{"formula": "monoclinic Sc5Rh2", "sg": "C2/c", "xc": "DFT-r2SCAN", "N(EF) [per eV per atom]": 1.02}
{"formula": "PaZr4S8", "sg": "R-3m", "xc": "DFT-r2SCAN", "plasma frequency [eV]": 2.52, "r.m.s. Fermi speed [×10⁵ m/s]": 3.76, "λ × ρ0 [×10⁻¹⁶ Ω m²]": 33.7, "lowest Drude plasma frequency [eV]": 0.71, "maximum plasma frequency [eV]": 3.05, "ρ × λ (best axis) [×10⁻¹⁶ Ω m²]": 23.6}
{"formula": "tetragonal TiMnAl2", "sg": "P4/mmm", "xc": "DFT-r2SCAN", "ΔHf [eV atom⁻¹]": -0.39}
{"formula": "triclinic C4H10BClN2O", "sg": "P-1", "xc": "r2SCAN+rVV10", "energy above the convex hull [meV/atom]": 453, "E_coh [eV atom⁻¹]": 4.08, "theoretical density [g/cm³]": 1.37}
{"formula": "Ca6SbO8", "sg": "Fm-3m", "xc": "DFT-r2SCAN", "elastic modulus c11 [GPa]": 194, "elastic modulus c12 [GPa]": 58.9, "elastic modulus c44 [GPa]": 66.3}
{"formula": "monoclinic MnH2Cl2", "sg": "C2/m", "xc": "r2SCAN+U+rVV10", "computed direct band gap [eV]": 4.90}
{"formula": "hexagonal Ti3Pd3Ge2Si", "sg": "P-62m", "xc": "DFT-HSE06", "computed band gap Eg [eV]": 0.00}
{"formula": "orthorhombic dilithium iron tetrachloride", "sg": "Imma", "xc": "r2SCAN+U", "energy separation to the next valence band of the same spin [eV]": 0.00}
{"formula": "orthorhombic LaMg2Ni", "sg": "Cmcm", "xc": "DFT-r2SCAN", "elastic modulus c11 [GPa]": 60.2, "elastic modulus c12 [GPa]": 42.9, "elastic modulus c13 [GPa]": 55.0, "elastic modulus c22 [GPa]": 95.6, "elastic modulus c23 [GPa]": 27.9, "elastic modulus c33 [GPa]": 73.1}
{"formula": "Mg2Pt9Sb", "sg": "P4/mmm", "xc": "DFT-r2SCAN", "ε′(633 nm)": 0.44, "imaginary dielectric function ε2(633 nm)": 39}
{"formula": "RbKCdSn", "sg": "Amm2", "xc": "DFT-r2SCAN", "energy above the convex hull [meV/atom]": 5, "E_coh [eV atom⁻¹]": 1.76, "theoretical density [g/cm³]": 3.69, "formation energy E_f calculated with spin–orbit coupling (SOC) [eV atom⁻¹]": -0.283}
{"formula": "rhombohedral Ti3Ru4Ga", "sg": "R-3m", "xc": "DFT-r2SCAN", "mean imaginary dielectric constant ε₂ due to interband transitions at wavelengths of 800 to 2500 nm": 14}
{"formula": "trigonal Y2ZrRh3", "sg": "P-3m1", "xc": "DFT-r2SCAN", "R at λ = 450 nm [%]": 36, "R at λ = 550 nm [%]": 42, "R at λ = 633 nm [%]": 49, "R at λ = 650 nm [%]": 50}
{"formula": "tetragonal CeAg2UO2Te2", "sg": "P4mm", "xc": "r2SCAN shifted to the HSE06 gap", "refractive index n (λ → ∞)": 3.22, "electronic dielectric constant": 10.4, "real part of the complex refractive index at 589 nm": 2.75, "Δn(λ → ∞)": 0.313, "birefringence at a wavelength of 589 nm": 0.244, "direct absorption onset at α = 1 μm⁻¹ [eV]": 0.96}
{"formula": "triclinic FeIn2TiO6", "sg": "P1", "xc": "r2SCAN+U", "me* (14° from [100]) [m0]": 0.38, "electron effective mass along an axis tilted 17 degrees from [110] [m0]": 0.39, "effective mass of electrons at an angle of 5° to the normal of the ab plane [m0]": 0.54}
{"formula": "monoclinic NdYNBr3", "sg": "C2/m", "xc": "r2SCAN+rVV10", "shortest Y–N distance [Å]": 2.22, "shortest Nd–N distance [Å]": 2.40, "shortest Y–Br distance [Å]": 2.91, "shortest Nd–Br distance [Å]": 3.00}
{"formula": "orthorhombic Ca11AlSb9", "sg": "Iba2", "xc": "r2SCAN+rVV10 shifted to the HSE06 gap", "computed offset of the absorption onset above the band gap [eV]": 0.20, "direct absorption onset at α = 10 μm⁻¹ [eV]": 1.91, "589 nm absorption coefficient due to k-conserving transitions [per μm]": 21, "ideal solar cell efficiency η (thickness L = 0.5 μm, direct absorption) [%]": 26.5}
{"formula": "rhombohedral CeCo12B6", "sg": "R-3m", "xc": "DFT-r2SCAN", "volume per atom [Å³ per atom]": 9.8}
{"formula": "triclinic Cs3LiTi7O16", "sg": "P1", "xc": "DFT-r2SCAN", "energy separation ΔE to the next valence band [eV]": 0.15}
{"formula": "monoclinic LaNiIr", "sg": "C2/m", "xc": "DFT-r2SCAN", "average Bader volume of La [Å3]": 20.5, "average Bader volume of Ni [Å3]": 14.2, "average Bader volume of Ir [Å3]": 21.8}
{"formula": "monoclinic CaNbF7", "sg": "P21/m", "xc": "DFT-r2SCAN", "Ca-site Vzz [×10²¹ V/m²]": -0.91, "asymmetry parameter of the electric field gradient at Ca": 0.29, "modulus of the calcium nuclear quadrupole coupling e²Qq/h [MHz]": 0.895, "highest Ca NQR frequency [MHz]": 0.190, "Nb-site Vzz [×10²¹ V/m²]": -3.36, "asymmetry parameter of the electric field gradient at Nb": 0.18}
{"formula": "MgIn2O4", "sg": "Imma", "xc": "GW (G0W0@r2SCAN)", "computed band gap Eg [eV]": 3.52}
{"formula": "triclinic CaTi4O8", "sg": "P-1", "xc": "r2SCAN+U", "bulk modulus K [GPa]": 90}
{"formula": "orthorhombic PtCu5Al6", "sg": "Immm", "xc": "DFT-r2SCAN", "ΔHf [eV atom⁻¹]": -0.35}